{"compound": "amorphous InGaZnO4 with a low mass density of 4.75 g cm⁻³", "system": "O atom (bonded to 2 In and 1 Zn; to 2 In, 1 Ga and 1 Zn without the defect; 2.52 Å from the defect) at an O vacancy (charge +2; the missing O was bonded to 2 In and 2 Zn; nearest metals Zn at 1.9 Å, Zn at 2.3 Å, In at 2.3 Å, In at 3.0 Å and Zn at 3.3 Å)", "method": "r²SCAN", "remark": "such values missed their lab check; a learned potential made the glass; the structure isn't a minimum in HSE06; includes a lasting rearrangement of the glass", "quadrupole coupling C_Q of ¹⁷O [MHz]": 6.32, "field-gradient asymmetry η": 0.41}